{"formula": "NiRu7", "sg": "P-6m2", "case": "-1% biaxial strain in the (10-10) plane", "xc": "DFT-r2SCAN", "lattice constant c [Å]": 4.191, "density [g/cm³]": 12.16, "mean distance to the nearest neighbour [Å]": 2.591, "shortest distance from Ru to its first shell of neighbours [Å]": 2.573, "longest distance from Ru to its first shell of neighbours [Å]": 2.791, "strain normal to the (10-10) plane [%]": 0.787}
{"formula": "ScTiPd6", "sg": "P4/mmm", "case": "-1% biaxial strain in the (001) plane", "xc": "PET-OMat-S (machine-learned potential)", "volume [Å³/atom]": 15}